DFT results

We ran r²SCAN+rVV10 on NaCl-type AlN with 25% Zn and 25% Si substitution on the cation sublattice (stress-free, Al24Zn12Si12N48 SQS supercell, one configuration) and found that its average AIM (Bader) charge of Al is 2.54 e, its average AIM (Bader) charge of Si is 3.13 e, its average AIM (Bader) charge of Zn is 1.22 e and its average AIM (Bader) charge of N is -2.35 e. We ran r²SCAN+rVV10 on (Al,Sc):ZrO2, tetragonal P42/nmc, 6.25% Al plus 6.25% Sc cation-site substitution with compensating vacancies on 3.12% of O sites (stress-free, Zr28Al2Sc2O62 SQS supercell, one configuration) (remark: the tetragonal cell is distorted, and is tetragonal only on average) and found that its average AIM (Bader) charge of Al is 2.58 e, its average AIM (Bader) charge of Zr is 2.69 e, its average AIM (Bader) charge of Sc is 2.12 e and its average AIM (Bader) charge of O is -1.37 e. When polar orthorhombic (Pca21) Hf0.5Zr0.5O2 with Al on 12.5% of the cation sites and F on 6.25% of the anion sites (stress-free, Hf14Zr14Al4O60F4 SQS supercell, one configuration) is calculated with r²SCAN+rVV10 (remark: a more distorted form of the stress-free polar phase is lower), the average AIM (Bader) charge of Al is 2.60 e, the average AIM (Bader) charge of Hf is 2.73 e, the average AIM (Bader) charge of Zr is 2.69 e, the average AIM (Bader) charge of O is -1.38 e and the average AIM (Bader) charge of F is -0.85 e. When wurtzite-structure AlN with 8.33% of its cation sites occupied by Cr (stress-free, Al44Cr4N48 SQS supercell, one configuration) is calculated with r²SCAN+rVV10, the average AIM (Bader) charge of Al is 2.50 e, the average AIM (Bader) charge of Cr is 1.58 e and the average AIM (Bader) charge of N is -2.42 e. We ran r²SCAN+rVV10 on wurtzite-structure AlN with 20.8% of its cation sites occupied by Sc (stress-free, Al38Sc10N48 SQS supercell, one configuration) and found that its average AIM (Bader) charge of Al is 2.50 e, its average AIM (Bader) charge of Sc is 1.89 e and its average AIM (Bader) charge of N is -2.37 e. We ran r²SCAN+rVV10 on Mg-Zr co-doped wurtzite Al0.75Sc0.25N with 2.08% Mg and 2.08% Zr on the cation sites (stress-free, Al34Sc12ZrMgN48 SQS supercell, one configuration) and found that its average AIM (Bader) charge of Al is 2.49 e, its average AIM (Bader) charge of Sc is 1.89 e, its average AIM (Bader) charge of Mg is 1.69 e, its average AIM (Bader) charge of Zr is 2.32 e and its average AIM (Bader) charge of N is -2.32 e. When wurtzite AlN with Zn on 16.7% of the cation sites and Hf on 16.7% of the cation sites (stress-free, one quasi-random Al32Zn8Hf8N48 cell) is calculated with r²SCAN+rVV10, the average AIM (Bader) charge of Al is 2.50 e, the average AIM (Bader) charge of Zn is 1.09 e, the average AIM (Bader) charge of Hf is 2.33 e and the average AIM (Bader) charge of N is -2.23 e. We ran r²SCAN+rVV10 on wurtzite Al0.75Sc0.25N with hafnium substituted on 6.25% of cation sites and a compensating cation-vacancy concentration of 2.08% of cation sites ((0001) thin film under 0% biaxial strain, one quasirandom Al32Sc12Hf3N48 supercell) and found that its average AIM (Bader) charge of Al is 2.50 e, its average AIM (Bader) charge of Sc is 1.89 e, its average AIM (Bader) charge of Hf is 2.36 e and its average AIM (Bader) charge of N is -2.28 e. When tetragonal (P42/nmc) HfO2 with Al on 12.5% of the cation sites and F on 6.25% of the anion sites (stress-free, one quasi-random Hf28Al4O60F4 cell) is calculated with r²SCAN+rVV10 (remark: the tetragonal cell is distorted, and is tetragonal only on average), the average AIM (Bader) charge of Al is 2.60 e, the average AIM (Bader) charge of Hf is 2.74 e, the average AIM (Bader) charge of O is -1.39 e and the average AIM (Bader) charge of F is -0.85 e. When wurtzite-structure Al0.75Sc0.25N with 4.17% of its cation sites occupied by In (stress-free, Al34Sc12In2N48 SQS supercell, one configuration) is calculated with r²SCAN+rVV10, the average AIM (Bader) charge of Al is 2.49 e, the average AIM (Bader) charge of Sc is 1.89 e, the average AIM (Bader) charge of In is 1.53 e and the average AIM (Bader) charge of N is -2.30 e. When wurtzite-structure Al0.67Sc0.33N with 8.33% of its cation sites occupied by Y ((0001) thin film under -1% biaxial strain, one quasirandom Al28Sc16Y4N48 supercell) is calculated with r²SCAN+rVV10, the average AIM (Bader) charge of Al is 2.49 e, the average AIM (Bader) charge of Sc is 1.87 e, the average AIM (Bader) charge of Y is 1.95 e and the average AIM (Bader) charge of N is -2.24 e. We ran r²SCAN+rVV10 on wurtzite Al0.75Sc0.25N with P on 4.17% of the anion sites (stress-free, one quasi-random Al36Sc12P2N46 cell) and found that its average AIM (Bader) charge of Al is 2.49 e, its average AIM (Bader) charge of Sc is 1.89 e, its average AIM (Bader) charge of N is -2.34 e and its average AIM (Bader) charge of P is -2.18 e. We ran r²SCAN+rVV10 on wurtzite AlN with Zn on 4.17% of the cation sites and Hf on 4.17% of the cation sites (stress-free, one quasi-random Al44Zn2Hf2N48 cell) and found that its average AIM (Bader) charge of Al is 2.50 e, its average AIM (Bader) charge of Zn is 1.09 e, its average AIM (Bader) charge of Hf is 2.34 e and its average AIM (Bader) charge of N is -2.43 e. We ran r²SCAN+rVV10 on h-BN-like Al0.75Sc0.25N with 2.08% Gd substitution on the cation sublattice, layers constrained to be planar (stress-free, Al35Sc12GdN48 SQS supercell, one configuration) and found that its average AIM (Bader) charge of Al is 2.51 e, its average AIM (Bader) charge of Sc is 1.88 e, its average AIM (Bader) charge of Gd is 1.84 e and its average AIM (Bader) charge of N is -2.34 e. We ran r²SCAN+rVV10 on polar orthorhombic (Pca21) HfO2 with Al on 6.25% of the cation sites and Ta on 6.25% of the cation sites ((001) thin film under -2% biaxial strain, one quasirandom Hf28Al2Ta2O64 supercell) and found that its average AIM (Bader) charge of Al is 2.60 e, its average AIM (Bader) charge of Hf is 2.72 e, its average AIM (Bader) charge of Ta is 3.04 e and its average AIM (Bader) charge of O is -1.37 e. When Al-doped antipolar orthorhombic Pbca ZrO2 with 6.25% Al on the cation sites and 1.56% charge-compensating O vacancies on the O sites (epitaxially strained to the (111) plane of the polar phase at -3% biaxial strain, in its own lowest-energy orientation, single Zr30Al2O63 SQS) is calculated with r²SCAN+rVV10, the average AIM (Bader) charge of Al is 2.59 e, the average AIM (Bader) charge of Zr is 2.68 e and the average AIM (Bader) charge of O is -1.36 e. When NaCl-type AlN with 16.7% Ca and 16.7% Hf substitution on the cation sublattice (stress-free, Al32Ca8Hf8N48 SQS supercell, one configuration) is calculated with r²SCAN+rVV10, the average AIM (Bader) charge of Al is 2.51 e, the average AIM (Bader) charge of Hf is 2.39 e, the average AIM (Bader) charge of Ca is 1.40 e and the average AIM (Bader) charge of N is -2.30 e. When zinc blende Al0.67Sc0.33N with Ca on 8.33% of the cation sites and O on 8.33% of the anion sites (stress-free, one quasi-random Al28Sc16Ca4N44O4 cell) is calculated with r²SCAN+rVV10, the average AIM (Bader) charge of Al is 2.48 e, the average AIM (Bader) charge of Sc is 1.87 e, the average AIM (Bader) charge of Ca is 1.45 e, the average AIM (Bader) charge of N is -2.25 e and the average AIM (Bader) charge of O is -1.59 e. When Er-substituted AlN in the rocksalt structure (Er cation-site fraction 50%) (stress-free, Al24Er24N48 SQS supercell, one configuration) is calculated with r²SCAN+rVV10, the average AIM (Bader) charge of Al is 2.48 e, the average AIM (Bader) charge of Er is 1.92 e and the average AIM (Bader) charge of N is -2.20 e. We ran r²SCAN+rVV10 on wurtzite-structure Al0.75Sc0.25N with 16.7% of its cation sites occupied by Y ((0001) thin film under -3% biaxial strain, one quasirandom Al28Sc12Y8N48 supercell) and found that its average AIM (Bader) charge of Al is 2.49 e, its average AIM (Bader) charge of Y is 1.95 e, its average AIM (Bader) charge of Sc is 1.87 e and its average AIM (Bader) charge of N is -2.24 e. When Al/Ta co-doped orthorhombic Pbcn Hf0.5Zr0.5O2 with 12.5% Al and 12.5% Ta on the cation sites (stress-free, Hf12Zr12Al4Ta4O64 SQS supercell, one configuration) is calculated with r²SCAN+rVV10, the average AIM (Bader) charge of Al is 2.60 e, the average AIM (Bader) charge of Hf is 2.73 e, the average AIM (Bader) charge of Zr is 2.70 e, the average AIM (Bader) charge of Ta is 3.04 e and the average AIM (Bader) charge of O is -1.37 e. When Al-doped, O-deficient tetragonal ZrO2 (P42/nmc) with Al on 12.5% of cation sites and compensating vacancies on 3.12% of O sites (stress-free, Zr28Al4O62 SQS supercell, one configuration) is calculated with r²SCAN+rVV10 (remark: the tetragonal cell is distorted, and is tetragonal only on average), the average AIM (Bader) charge of Al is 2.58 e, the average AIM (Bader) charge of Zr is 2.69 e and the average AIM (Bader) charge of O is -1.38 e. When antipolar Pbca-Hf0.5Zr0.5O2 with 3.12% of the host cations replaced by aluminum and 3.12% by tantalum (stress-free, Hf15Zr15AlTaO64 SQS supercell, one configuration) is calculated with r²SCAN+rVV10, the average AIM (Bader) charge of Al is 2.60 e, the average AIM (Bader) charge of Hf is 2.73 e, the average AIM (Bader) charge of Zr is 2.69 e, the average AIM (Bader) charge of Ta is 3.04 e and the average AIM (Bader) charge of O is -1.36 e. When layered hexagonal (held flat) AlN with In on 16.7% of the cation sites, with the dopants confined to every second basal plane (stress-free, Al40In8N48 cell) is calculated with r²SCAN+rVV10, the average AIM (Bader) charge of Al is 2.52 e, the average AIM (Bader) charge of In is 1.68 e and the average AIM (Bader) charge of N is -2.38 e. We ran r²SCAN+rVV10 on vacancy-compensated Zr-doped zinc-blende Al0.75Sc0.25N (Zr on 6.25% and vacancies on 2.08% of cation sites) (stress-free, Al32Sc12Zr3N48 SQS supercell, one configuration) and found that its average AIM (Bader) charge of Al is 2.48 e, its average AIM (Bader) charge of Sc is 1.86 e, its average AIM (Bader) charge of Zr is 2.24 e and its average AIM (Bader) charge of N is -2.26 e. We ran r²SCAN+rVV10 on wurtzite-structure AlN with 8.33% of its cation sites occupied by Gd (stress-free, Al44Gd4N48 SQS supercell, one configuration) and found that its average AIM (Bader) charge of Al is 2.49 e, its average AIM (Bader) charge of Gd is 1.87 e and its average AIM (Bader) charge of N is -2.44 e. When layered hexagonal (held flat) AlN with Sc on 41.7% of the cation sites (clamped to the wurtzite phase's (0001) plane at -2% biaxial strain, one quasi-random Al28Sc20N48 cell) is calculated with r²SCAN+rVV10, the average AIM (Bader) charge of Al is 2.51 e, the average AIM (Bader) charge of Sc is 1.84 e and the average AIM (Bader) charge of N is -2.23 e. We ran r²SCAN+rVV10 on tetragonal (P42/nmc) Hf0.75Zr0.25O2 with Al on 12.5% of the cation sites and compensating vacancies on 3.12% of the O sites (stress-free, one quasi-random Hf21Zr7Al4O62 cell) (remark: the tetragonal cell is distorted, and is tetragonal only on average) and found that its average AIM (Bader) charge of Al is 2.59 e, its average AIM (Bader) charge of Hf is 2.72 e, its average AIM (Bader) charge of Zr is 2.69 e and its average AIM (Bader) charge of O is -1.39 e. We ran r²SCAN+rVV10 on layered hexagonal (held flat) AlN with Y on 41.7% of the cation sites (stress-free, one quasi-random Al28Y20N48 cell) and found that its average AIM (Bader) charge of Al is 2.48 e, its average AIM (Bader) charge of Y is 1.97 e and its average AIM (Bader) charge of N is -2.27 e. We ran r²SCAN+rVV10 on Mg-Ti co-doped wurtzite AlN with 8.33% Mg and 8.33% Ti on the cation sites ((0001) thin film under +1% biaxial strain, one quasirandom Al40Mg4Ti4N48 supercell) and found that its average AIM (Bader) charge of Al is 2.50 e, its average AIM (Bader) charge of Mg is 1.70 e, its average AIM (Bader) charge of Ti is 2.05 e and its average AIM (Bader) charge of N is -2.39 e. We ran r²SCAN+rVV10 on Ca-Si co-doped wurtzite AlN with 8.33% Ca and 8.33% Si on the cation sites ((0001) thin film under 0% biaxial strain, one quasirandom Al40Ca4Si4N48 supercell) and found that its average AIM (Bader) charge of Al is 2.50 e, its average AIM (Bader) charge of Ca is 1.42 e, its average AIM (Bader) charge of Si is 3.13 e and its average AIM (Bader) charge of N is -2.46 e. When rock salt Al0.67Sc0.33N with La on 2.08% of the cation sites (stress-free, one quasi-random Al31Sc16LaN48 cell) is calculated with r²SCAN+rVV10, the average AIM (Bader) charge of Al is 2.52 e, the average AIM (Bader) charge of Sc is 1.89 e, the average AIM (Bader) charge of La is 1.73 e and the average AIM (Bader) charge of N is -2.29 e.